Calculated properties

La5YAu4Li2 (I4mm)
functional: PBEsol
ΔEf: -0.5 eV/atom

MgCdZn5Se7 (R3m)
functional: PET-OMat-S (machine-learned potential)
ΔEf: -0.8 eV/atom

TaCu3 (P-6m2)
functional: r2SCAN
density: 11.38 g/cc
average distance from each atom to its closest neighbor: 2.570 Å
unit-cell parameter a: 2.716 Å
lattice constant c: 8.487 Å
mean bond length between the Cu site and its 12 nearest neighbours: 2.658 Å

PdGa2 (Fm-3m)
functional: HSE06
density of electronic states g(E) within roughly 0.2 eV on either side of the Fermi level: 0.303 states/eV per atom
avg. Fermi velocity vF: 13.51 10⁵ m/s

BiGa3Te6 (R3m), on the lattice of BiSb3Te6
functional: rVV10
density of electronic states g(E) within roughly 0.2 eV on either side of the Fermi level: 0.452 states/eV per atom

Fe2Pt3Ni (C2/m)
functional: WC
magnetic moment: 1.3 μB/atom

In2AlGaS4 (Cm)
functional: HSE06
remark: doubtful: it includes the strain energy of another functional's geometry
ΔH_mix relative to InAlS2 (Ima2) and InGaS2 (Ima2): 1.593 meV per atom

W4VRu (P4/mmm)
functional: SevenNet-0 (machine-learned potential)
bulk modulus: 306 GPa